Calculated properties

rev-vdW-DF2 gives Ru(tmm)(CO)3 adsorbed on Ru/Si-terminated CsCl-type RuSi(110) (tmm: trimethylenemethane) a ΔE_ZPE,ads of 0 eV, a Bader charge on the adsorbate (net) of 0.02 e, a work function change upon adsorption at one adsorbate per 1.7 nm² of -0.13 eV and a highest harmonic vibrational frequency of the adsorbate of 3147 cm⁻¹.
rev-vdW-DF2 predicts that CoI2/CoSi2(111) (Si-terminated) has a ΔE_ZPE,ads of 0.03 eV, a Bader charge on the adsorbate (net) of -0.57 e, a work function change upon adsorption at one adsorbate per 1.12 nm² of -0.18 eV and a highest harmonic vibrational frequency of the adsorbate of 250 cm⁻¹.
rev-vdW-DF2 gives CpH adsorbed on Si-terminated NiSi2(111) a ΔE_ZPE,ads of 0.06 eV, a Bader charge on the adsorbate (net) of -0.98 e, a work function change upon adsorption at one adsorbate per 1.15 nm² of -0.46 eV and a highest harmonic vibrational frequency of the adsorbate of 3100 cm⁻¹.
rev-vdW-DF2 predicts that Ru(C6H6)(chd) adsorbed on Ru(0001) (chd: 1,3-cyclohexadiene) has a ΔE_ZPE,ads of -0.08 eV, a Bader charge on the adsorbate (net) of -0.04 e, a work function change upon adsorption at one adsorbate per 1.59 nm² of -1.20 eV and a highest harmonic vibrational frequency of the adsorbate of 3079 cm⁻¹.